Simulation summary

We ran RPBE//rev-vdW-DF2 on the reaction of adsorbed MoOCl3 with adsorbed Al to give adsorbed MoOCl2 and adsorbed AlCl on Mo(110) pre-covered with 14.3 Al atoms per nm² (supercell area of 1.12 nm²) (remark: it may split as it lands) and found that its activation barrier from the separately adsorbed reactants is 0.82 eV.